[r2SCAN+rVV10] scheelite CaWO4 (001) on top of 4H SiC (11-20): work of separation W_sep = 2.27 J/m², shortest nearest-neighbor distance across the interface = 1.68 Å, potential step due to the interface dipole = -0.71 eV
[r2SCAN+rVV10 with HSE06 band edges] orthorhombic AlInN2 (010) [wurtzite (10-10)]/tetragonal CaO2 (001) heterointerface: E_v(AlInN2) - E_v(CaO2) = 1.29 eV, E_c(AlInN2) - E_c(CaO2) = -1.31 eV
[r2SCAN+rVV10 with HSE06 band edges] Zn (10-10) contact to 1L-ZrSe2 (remark: this method failed a lab check: a barrier's change between two contacts, against spectra): Φ_Bn = 0.264 eV, Φ_Bp = 0.778 eV
[r2SCAN+rVV10] film of Ru (0001) on AlN (10−10) (remark: this method failed its lab check): work of separation W_sep = 2.83 J/m², work of adhesion W_ad (at most 2γ_metal) = 2.83 J/m², Young–Dupré contact angle = 97 degrees
[r2SCAN+rVV10 with HSE06 band edges] tetragonal InGaAs2 (001) [zincblende (100)]/L-Mg2NF (001) heterointerface: E_v(InGaAs2) - E_v(Mg2NF) = 1.73 eV, E_c(InGaAs2) - E_c(Mg2NF) = -1.38 eV
[r2SCAN+rVV10] I41md TaP(101) on C2/m As2Te3(100): shortest nearest-neighbor distance across the interface = 2.27 Å, potential step due to the interface dipole = -0.14 eV
[r2SCAN+rVV10] P6222 NbSi2(10-10) on I4/mmm TiAl3(101): work of separation W_sep = 3.32 J/m², shortest nearest-neighbor distance across the interface = 2.43 Å, Φ(NbSi2) − Φ(TiAl3) = -0.89 eV
[dielectric-dependent PBE0] a-Ta0.8Nb0.2O2.5/GaN insulator-semiconductor interface (remark: a learned potential made the glass): calculated gate dielectric bandgap = 5.539 eV
[r2SCAN+rVV10] SiC (110) (F-43m) on top of tetragonal CuGaS2 (110): work of separation W_sep = 1.59 J/m², shortest nearest-neighbor distance across the interface = 1.86 Å, potential step due to the interface dipole = 0.23 eV
[r2SCAN+rVV10 with HSE06 band edges] P31c Si3N4(10-10) on F-43m CdTe(110): E_v(Si3N4) - E_v(CdTe) = -1.50 eV, E_c(Si3N4) - E_c(CdTe) = 3.35 eV
[r2SCAN+rVV10] cubic FeCo (110) on top of rhombohedral RbErS2 (10-14) (remark: this method failed a lab check: work of separation): work of separation W_sep = 1.33 J/m²
[r2SCAN+rVV10] tetragonal AlInAs2 (001) [zincblende (100)] on top of cubic PbS (100): work of separation W_sep = 0.76 J/m², shortest nearest-neighbor distance across the interface = 2.77 Å, potential step due to the interface dipole = 0.48 eV